First-principles data

Ag2BeIBr3 [Cm] was studied in DFT (PBEsol) (remark: doubtful), where its harmonic mean of the directional hole effective masses equals 0.743 m_0. Within DFT (LDA), Zn5Se2Te3 [R3m] is found to have a harmonic mean of the directional hole effective masses of 0.216 m_0. Sn3Se3S2Te [P1] was studied in DFT (r2SCAN), where its harmonic mean of the directional hole effective masses equals 0.745 m_0. GaFrO2 [I-42d] was studied in DFT (PBEsol), where its harmonic mean of the directional hole effective masses equals 2.322 m_0, its G_VRH equals 29.83 GPa, its E_Hill equals 78.84 GPa, its elastic stiffness coefficient c11 equals 138.0 GPa and its elastic stiffness coefficient c12 equals 37.47 GPa.